{"formula": "trigonal MoSi₃C₄", "sg": "P3m1", "xc": "GFN1-xTB (tight binding)", "electronic DOS in a window of about ±0.2 eV centered on the Fermi energy [states/eV per atom]": 0.427, "G_VRH [GPa]": 65.89, "E_VRH [GPa]": 174.3, "elastic modulus C11 [GPa]": 297.0, "elastic modulus C12 [GPa]": 130.1, "elastic modulus C13 [GPa]": 76.37}
{"formula": "rhombohedral Bi₂RuFeO₆", "sg": "R3", "xc": "PBEsol", "remark": "doubtful: the average over energy may be far from the value at the Fermi level itself, and can even change the other way", "electronic DOS in a window of about ±0.2 eV centered on the Fermi energy [states/eV per atom]": 0.674}
{"formula": "trigonal Hf₂NbO₆", "sg": "P3̄m1", "case": "-3.6% strain applied along the [0001] axis", "xc": "PBE", "remark": "doubtful: the average over energy may be far from the value at the Fermi level itself, and can even change the other way", "electronic DOS in a window of about ±0.2 eV centered on the Fermi energy [states/eV per atom]": 0.717}
{"formula": "hexagonal ReSTe", "sg": "P6̄m2", "case": "under 4 GPa pressure", "xc": "LDA", "electronic DOS in a window of about ±0.2 eV centered on the Fermi energy [states/eV per atom]": 0.845, "maximum local spin moment [μB]": 0.000}
{"formula": "Ba2TiVO6", "sg": "P4/mmm", "xc": "PBE", "electronic DOS in a window of about ±0.2 eV centered on the Fermi energy [states/eV per atom]": 0.244, "spin polarization near the Fermi level [%]": 81.50, "maximum local spin moment [μB]": 0.866}
{"formula": "SbB3N4", "sg": "Pmm2", "case": "on the lattice of AlB3N4", "xc": "LDA", "electronic DOS in a window of about ±0.2 eV centered on the Fermi energy [states/eV per atom]": 0.361}
{"formula": "cubic MgAg₂In", "sg": "Fm3̄m", "xc": "PBEsol", "electronic DOS in a window of about ±0.2 eV centered on the Fermi energy [states/eV per atom]": 0.205, "mean carrier speed at the Fermi energy [10⁵ m/s]": 14.12}
{"formula": "cubic Mn₃Ga", "sg": "Pm3̄n", "xc": "r²SCAN+rVV10", "remark": "not the ground state; doubtful", "electronic DOS in a window of about ±0.2 eV centered on the Fermi energy [states/eV per atom]": 1.226, "spin polarization near the Fermi level [%]": -28.14, "maximum local spin moment [μB]": 2.710, "experiment": "Mn3Ga (D0_22, I4/mmm): ordered moment 3.29 μB (for Mn, 2b site, total magnitude, tilted 21 deg from c-axis, neutron diffraction)"}